Computed values

Compound & Space group & Case & Functional & Remark & Isotropic ³¹P hyperfine coupling constant [MHz] & Axial hyperfine parameter b of phosphorus-31 (with A∥ = a + 2b) [MHz] \\
\hline
GaP & - & defect pair of a phosphorus-site vacancy and tellurium replacing phosphorus, charge +1, spin 1/2, about C1 symmetry, nucleus: P with 4 Ga at 2.35 to 2.38 Å, 2.38 Å from the atom with the most spin & r²SCAN on HSE06 geometries & this charge is never the stable one; the isotropic part lacks core polarization & 95.0 & 14.6 \\
zinc-blende InP & F-43m & vacancy of P next to interstitial H, charge +1, spin 1/2, about Cs symmetry, nucleus: P with 4 In at 2.54 to 2.56 Å, 2.56 Å from the atom with the most spin, mean of 2 alike & r²SCAN on HSE06 geometries & this charge is never the stable one; the isotropic part lacks core polarization & 133 & 23.0 \\
4H-SiC & - & defect pair of phosphorus replacing silicon and phosphorus replacing carbon, 4H polytype, charge +1, spin 1/2, on the hexagonal site of C and the quasi-cubic site of Si, about Cs symmetry, nucleus: P with 3 Si at 2.15 to 2.17 Å and 1 P at 2.20 Å, part of the defect, 2.2 Å from the atom with the most spin & PBEsol on HSE06 geometries & this charge is never the stable one; the isotropic part lacks core polarization; in a test radical the isotropic part was over 25% off the all-electron value & 335 & 17.7 \\